Computed values

Within HSE06, Sr4Cu2O7 (strontium copper oxide) (C2/m) (temperature: 600) is found to have a lattice thermal conductivity along c at 600 K by the Boltzmann equation in HSE06 of 1.57 W/(m K).
Na5B6C6 (P-31m) was studied in r2SCAN, where its bulk modulus equals 131 GPa.
Within r2SCAN, CaCdO2 (calcium cadmium oxide) (Fd-3m) is found to have an energy of formation of -2.25 eV/atom.
Within G0W0 from PBEsol, B2 zirconium cobalt (Pm-3m) (start: PBEsol) is found to have a lifetime of electrons at 2 eV by G0W0 from PBEsol of 4.5 fs, an inelastic mean free path of electrons at 2 eV by G0W0 from PBEsol of 2.3 nm, a lifetime of holes at 2 eV by G0W0 from PBEsol of 4.1 fs, an inelastic mean free path of holes at 2 eV by G0W0 from PBEsol of 0.8 nm and an inelastic mean free path of electrons at 5 eV by G0W0 from PBEsol of 0.7 nm.
TaMo2O6 (tantalum molybdenum oxide) (P4_2nm) was studied in r2SCAN+U with the gap of HSE06, with independent particles, where its film's extinction coefficient k at 365 nm equals 0.39 and its film's refractive index n at 365 nm equals 2.71.
Within r2SCAN, Sc14Ni3Ga3 (P42/nmc) is found to have a density of 4.14 g/cm³, an energy above competing phases of -10 meV/atom, a cohesive energy of 4.37 eV/atom and a states at Fermi level of 0.52 per eV per atom.
Within r2SCAN, Ba4ZrSb4 (barium zirconium antimonide) (P-1) is found to have a net moment of 0.00 μB/atom.
Rb4FeCrO8 (rubidium iron chromium oxide) (Pmn2_1) was studied in r2SCAN+U (remark: the magnetic order is undecided), where its net moment equals 0.14 μB/atom.
Within HSE06, Hg3CdBr8 (mercury cadmium bromide) (R-3m) is found to have a theoretical band gap of 2.83 eV.
CdBe3Te4 (cadmium beryllium telluride) (I-42m) was studied in r2SCAN, where its volume equals 25.4 Å³/atom.
Rb3Y2ScSe6 (rubidium yttrium scandium selenide) (C2/m) was studied in r2SCAN, where its density equals 4.44 g/cm³, its energy above competing phases equals 6 meV/atom and its cohesive energy equals 4.44 eV/atom.
ditellurium pentoxide (Te2O5) (P2_1) (temperature: 300) was studied in Boltzmann equation in PET-MAD, on a structure that the potential relaxed and DFT didn't, where its share of the lattice thermal conductivity that is tunnelling between modes at 300 K by the Boltzmann equation in a learned potential equals 3.30 %, its share of the heat-carrying phonons' scattering that is by four-phonon collisions at 300 K by the Boltzmann equation in a learned potential equals 10.0 %, its free path beyond which half of the heat is carried at 300 K by the Boltzmann equation in a learned potential equals 40.8 nm, its lattice thermal conductivity along a at 300 K by the Boltzmann equation in a learned potential equals 6.49 W/(m K), its lattice thermal conductivity along b at 300 K by the Boltzmann equation in a learned potential equals 8.46 W/(m K) and its lattice thermal conductivity along c at 300 K by the Boltzmann equation in a learned potential equals 2.89 W/(m K).
AuCu3-type ScIn3 (Pm-3m) was studied in r2SCAN, where its energy of formation equals -0.40 eV/atom.
InTi3N2 (P63/mmc) was studied in r2SCAN with the coupling to phonons, where its Sommerfeld coefficient γ in r2SCAN, with any correction for spin-orbit coupling equals 13.22 mJ/(mol K²).
Cs3NiO2(O2) (P-1) was studied in r2SCAN+U, where its shear modulus equals 9 GPa and its Young's modulus equals 23 GPa.
Within HSE06, K4AgPO4 (P2_1/m) (carriers: holes) (remark: or more) is found to have a least vertical distance from the holes' band to the next, near its edge, in HSE06 of 3.00 eV.
Within DD-r2SCANH with spin-orbit coupling, thallium metaphosphate (TlPO3) (P-42_1c) is found to have an excess of the least direct gap over the band gap by DD-r2SCANH of 0.08 eV.
Within r2SCAN, BaLu2S4 (barium lutetium sulfide) (Pnma) is found to have a net moment of 0.00 μB/atom.
Within r2SCAN, a (110) slab of Gd2Mn2Ni5Cu3 intermetallic (Cmcm) is found to have a surface energy of 1.82 J/m2.
Gd3Mg2AlSi2O12 (I4_1/acd) was studied in HSE06, where its theoretical least direct gap equals 5.31 eV and its theoretical band gap with spin-orbit coupling equals 5.25 eV.
Zn3MnO4 (zinc manganese oxide) (Pmn2_1) was studied in r2SCAN+U, where its volume equals 12.2 Å³/atom.
Within r2SCAN, TiNbO4 (I41md) is found to have a net moment of 0.17 μB/atom.
Within Boltzmann equation in PET-MAD, on a structure that the potential relaxed and DFT didn't, Ag2BeSnTe4 (silver beryllium tin telluride) (I-4) (temperature: 300) is found to have a share of the lattice thermal conductivity that is tunnelling between modes at 300 K by the Boltzmann equation in a learned potential of 2.43 %, a share of the heat-carrying phonons' scattering that is by four-phonon collisions at 300 K by the Boltzmann equation in a learned potential of 17.7 %, a free path beyond which half of the heat is carried at 300 K by the Boltzmann equation in a learned potential of 134.8 nm, a lattice thermal conductivity along a at 300 K by the Boltzmann equation in a learned potential of 2.81 W/(m K), a lattice thermal conductivity along b at 300 K by the Boltzmann equation in a learned potential of 2.81 W/(m K) and a lattice thermal conductivity along c at 300 K by the Boltzmann equation in a learned potential of 2.69 W/(m K).
YAsO3 (P4_12_12) was studied in r2SCAN+rVV10, where its density equals 5.00 g/cm³, its energy above competing phases equals 24 meV/atom and its cohesive energy equals 5.89 eV/atom.
RbCaI3 (rubidium calcium iodide) (Pnma) was studied in r2SCAN+rVV10, where its net moment equals 0.00 μB/atom.
Within r2SCAN, a (20-23) slab of LaBeSi (lanthanum beryllium silicide) (P6_3/mmc) is found to have a surface energy of 1.27 J/m2.
BeScAlTiO6 (P2_1/c) was studied in r2SCAN, where its shear modulus equals 108 GPa and its Young's modulus equals 275 GPa.
ZnGaAlGeN4 (I-4) (temperature: 600, bands: hse06, doping: 21) was studied in Boltzmann transport at a constant relaxation time (r2SCAN's bands fitted to HSE06's, with spin-orbit coupling), where its peak power factor with holes at 600 K for 10 fs equals 82.2 μW/(cm K²), its peak power factor with holes at 600 K for 10 fs along the best axis equals 88.4 μW/(cm K²) and its ratio of the best axis's peak power factor with holes at 600 K to the worst axis's at that doping equals 1.3.
Si2TeS3 (P2_1) was studied in r2SCAN+rVV10, where its bulk modulus equals 15 GPa.
CsCuS2 (cesium copper sulfide) (Cmcm) was studied in r2SCAN, where its shear modulus equals 6 GPa and its Young's modulus equals 16 GPa.
Within r2SCAN, the (112) surface of TaMo (Imma) is found to have a work function of 4.65 eV.
Within r2SCAN+rVV10, chalcopyrite MgSnAs2 is found to have a highest zone-centre line's slope with pressure of 8.43 cm⁻¹ per GPa, a highest zone-centre line's Grüneisen parameter of 1.58, a highest Raman-active line's slope with pressure of 8.43 cm⁻¹ per GPa, a least Grüneisen parameter of a zone-centre line above 50 cm⁻¹ of -2.24, a bulk modulus under hydrostatic pressure of 55 GPa and a highest vibration at Γ, without the longitudinal shift of 294 cm⁻¹.